Computed values

AM05 gives RhNiCu3Al5 (P4mm) (+2% biaxial strain in the (100) plane) an electronic DOS in a window of about ±0.2 eV centered on the Fermi energy of 0.309 states/eV per atom.
CAM-B3LYP gives wurtzstannite Cu2ZnSnS4 a calculated VBM–CBM gap of 4.2 eV.
r2SCAN+rVV10 gives SnBr2 (Pnma) (ε = +3% along [001], all other strain components zero) a CBM effective mass of 0.63 m_e.
optB86b-vdW predicts that OsRuFe2P4 (Pm) has a calculated VBM–CBM gap of 0.0 eV.
AM05 predicts that SiGe7 (P-4m2) has a calculated Eg^dir of 0.261 eV.
r²SCAN predicts that In2Al2NP3 (P3m1) has a heat of formation of -0.3 eV per atom.
PBEsol predicts that PtAl (R-3m) (using the PtCu cell parameters) has a single-crystal elastic constant C13 of 177.2 GPa, a single-crystal elastic constant C33 of 418.0 GPa, a single-crystal elastic constant C44 of 70.19 GPa, a Poisson's ratio νH in the Hill approximation of 0.341, a polycrystalline longitudinal elastic wave velocity vl of 5.595 km s⁻¹ and a speed of sound (shear waves, polycrystal) of 2.751 km s⁻¹.
mBEEF predicts that NpSe2 (P4/nmm) has an electronic DOS in a window of about ±0.2 eV centered on the Fermi energy of 2.037 states/eV per atom, a spin polarization near EF of 92.46 % and a highest spin moment of any atom of 3.932 μ_B.